NiB$_4$ (R$\bar{3}$m) by PET-OMat-S (machine-learned potential) (remark: without LO-TO splitting) -> maximum zone-center phonon frequency (no LO-TO splitting) 915 cm-1
BaSr4Ca4 (I4/mmm) by SevenNet-l3i5 (machine-learned potential) (remark: without LO-TO splitting) -> maximum zone-center phonon frequency (no LO-TO splitting) 124 cm-1
Sb3Al5N7P (P3m1) by PET-OMAD-S (machine-learned potential) (remark: without LO-TO splitting) -> maximum zone-center phonon frequency (no LO-TO splitting) 730 cm-1
Ni$_3$CuAl$_3$ (R3m) by EAM (force field) (remark: doubtful: it relaxed to a cell whose proportions differ from the given one's by over 8%; without LO-TO splitting) -> maximum zone-center phonon frequency (no LO-TO splitting) 298 cm-1